Task: estimate the PBEsol result for the Nb2Co(101) surface (I4/mcm) (9.6 Å thick).
Answer: density of states within about 0.2 eV of the Fermi energy 1.157 states/eV per atom

Q: What does vdW-DF3-opt2 give for Sc5PtNi4 (P4/mmm)?
A: The density of states within about 0.2 eV of the Fermi energy is 0.712 states/eV per atom.

Task: estimate the rVV10 result for a freestanding sheet of AlB7N4P4 (Cm) (2-layer).
Answer: density of states within about 0.2 eV of the Fermi energy 0.059 states/eV per atom

Task: estimate the r2SCAN result for a (001) thin film of NiFe2Se4 (around 10 Å in thickness) (remark: doubtful).
Answer: density of states within about 0.2 eV of the Fermi energy 0.635 states/eV per atom, spin polarisation near the Fermi level -24.79 % and largest local spin magnetic moment μ_spin 2.910 μB

Q: What does r2SCAN give for TaNi2P2 (P-3m1)?
A: The density of states within about 0.2 eV of the Fermi energy is 0.515 states/eV per atom.

Q: What does MS-PBEl give for the RhPtGe(110) surface (F-43m) (4.1 Å thick)?
A: The density of states within about 0.2 eV of the Fermi energy is 1.037 states/eV per atom.

Task: estimate the rev-vdW-DF2+U result for the (100) surface of rutile CrO2 (P42/mnm) (6.6 Å film).
Answer: density of states within about 0.2 eV of the Fermi energy 0.327 states/eV per atom, spin polarisation near the Fermi level 100 % and largest local spin magnetic moment μ_spin 2.657 μB

Q: What does HSE06 give for the CuSn4(101) surface (P4/nbm) (4.3 Å thick)?
A: The density of states within about 0.2 eV of the Fermi energy is 0.349 states/eV per atom.

Q: What does PBEsol give for the TiCu3O4(010) surface (Cm) (7.3 Å thick)?
A: The density of states within about 0.2 eV of the Fermi energy is 0.558 states/eV per atom.

Task: estimate the MVS result for the MgAu2ZnAl(11-20) surface (P3m1) (8.9 Å thick) (remark: doubtful).
Answer: density of states within about 0.2 eV of the Fermi energy 0.295 states/eV per atom

Q: What does PBEsol give for TaCo5 (Cmmm)?
A: The density of states within about 0.2 eV of the Fermi energy is 1.054 states/eV per atom, the spin polarisation near the Fermi level is -41.58 %, the isotropic shear modulus μ (Hill approximation) is 116.5 GPa, the isotropic Young's modulus in the Voigt–Reuss–Hill (VRH) scheme is 302.1 GPa, the largest local spin magnetic moment μ_spin is 1.229 μB and the Hill-averaged Poisson ratio is 0.296.

Task: estimate the HSE06 result for the In3Ga2Sn2(100) surface (C2/m) (10.2 Å thick).
Answer: density of states within about 0.2 eV of the Fermi energy 0.411 states/eV per atom

Task: estimate the vdW-DF2 result for the (001) surface of HfCrSi (Pnma) (11.7 Å film).
Answer: density of states within about 0.2 eV of the Fermi energy 0.733 states/eV per atom

Q: What does HSE06 give for a (101) thin film of Ti3MoCo2 (~9 Å thick ({310} of the parent cubic lattice))?
A: The density of states within about 0.2 eV of the Fermi energy is 0.562 states/eV per atom.

Q: What does WC give for the (010) surface of Mn4GaAl5 (C2/m) (7.9 Å film)?
A: The density of states within about 0.2 eV of the Fermi energy is 0.641 states/eV per atom, the spin polarisation near the Fermi level is -33.07 % and the largest local spin magnetic moment μ_spin is 3.313 μB.

Task: estimate the r2SCAN+rVV10 result for RuCuAl3 (I4mm).
Answer: density of states within about 0.2 eV of the Fermi energy 0.232 states/eV per atom

Q: What does LDA give for Pt4Pd3 (Immm)?
A: The density of states within about 0.2 eV of the Fermi energy is 1.990 states/eV per atom.

Task: estimate the HISS result for the (010) surface of URuB4 (Cmmm) (14.0 Å film).
Answer: density of states within about 0.2 eV of the Fermi energy 0.198 states/eV per atom

Task: estimate the r2SCAN result for a (100) thin film of Ta2WMo6 (~12 Å thick, indexed on the ordered crystal's axes, outermost Mo replaced by Ti).
Answer: density of states within about 0.2 eV of the Fermi energy 0.704 states/eV per atom

Q: What does r2SCAN give for Nb2MoCo (Fm-3m)?
A: The density of states within about 0.2 eV of the Fermi energy is 0.629 states/eV per atom, the mean magnitude of the group velocity on the Fermi surface is 3.989 10⁵ m/s, the spin polarisation near the Fermi level is 49.90 %, the isotropic shear modulus μ (Hill approximation) is 84.90 GPa, the isotropic Young's modulus in the Voigt–Reuss–Hill (VRH) scheme is 223.1 GPa and the elastic stiffness constant C11 is 319.1 GPa.

Q: What does r2SCAN+SOC give for the Sc2SbTe(11-20) surface (R-3m) (6.2 Å thick)?
A: The density of states within about 0.2 eV of the Fermi energy is 0.535 states/eV per atom.

Q: What does HSE06 give for ZrCu2Ga (Fm-3m)?
A: The density of states within about 0.2 eV of the Fermi energy is 0.232 states/eV per atom and the mean magnitude of the group velocity on the Fermi surface is 9.425 10⁵ m/s.

Q: What does rev-vdW-DF2 give for the (110) surface of ScTiIrNi (F-43m) (6.6 Å film)?
A: The density of states within about 0.2 eV of the Fermi energy is 0.894 states/eV per atom.

Q: What does HSE06 give for the ordered Ta0.5Nb1.5C(100) surface (Pmn21) (4.6 Å thick)?
A: The density of states within about 0.2 eV of the Fermi energy is 0.293 states/eV per atom.

Q: What does PBEsol give for the InCrO2(11-20) surface (R-3m) (7.5 Å thick)?
A: The density of states within about 0.2 eV of the Fermi energy is 0.469 states/eV per atom, the spin polarisation near the Fermi level is 61.22 % and the largest local spin magnetic moment μ_spin is 2.385 μB.

Task: estimate the HSE12s result for the Sr2AgAl(010) surface (P21/m) (7.0 Å thick).
Answer: density of states within about 0.2 eV of the Fermi energy 0.575 states/eV per atom

Q: What does r2SCAN give for the (010) surface of Hf2CuGe2 (C2/m) (3.8 Å film)?
A: The density of states within about 0.2 eV of the Fermi energy is 0.606 states/eV per atom.

Task: estimate the r2SCAN result for the Ag4Sn(110) surface (I4/m) (4.6 Å thick) (remark: doubtful).
Answer: density of states within about 0.2 eV of the Fermi energy 0.419 states/eV per atom

Q: What does r2SCAN+SOC give for L12 ScRh3?
A: The density of states within about 0.2 eV of the Fermi energy is 0.825 states/eV per atom and the mean magnitude of the group velocity on the Fermi surface is 4.238 10⁵ m/s.

Task: estimate the PBEsol result for the (010) surface of MoPd5 (Cmmm) (11.6 Å film).
Answer: density of states within about 0.2 eV of the Fermi energy 0.958 states/eV per atom

Task: estimate the r2SCAN+SOC result for the Mg2Au4CuSn(10-10) surface (R-3m) (6.6 Å thick) (remark: doubtful).
Answer: density of states within about 0.2 eV of the Fermi energy 0.341 states/eV per atom

Task: estimate the PBEsol result for Hf2Zr3Rh3 (Immm).
Answer: density of states within about 0.2 eV of the Fermi energy 0.920 states/eV per atom, isotropic shear modulus μ (Hill approximation) 41.62 GPa, isotropic Young's modulus in the Voigt–Reuss–Hill (VRH) scheme 114.6 GPa, Hill-averaged Poisson ratio 0.377, speed of sound (longitudinal, polycrystalline) 4.419 km/s and polycrystalline shear wave velocity 1.967 km/s